DFT results

Formula; Symmetry; Method; Square root of the one-axis MSD of germanium atoms at 298 K calculated with the r²SCAN functional [Å]
Ge12 Ni19; C2; r²SCAN, harmonic; 0.0831
Ge1 Ir1 La1; I41md; r²SCAN, harmonic; 0.0948
Ge1 Ir1; Pnma; r²SCAN, harmonic; 0.0758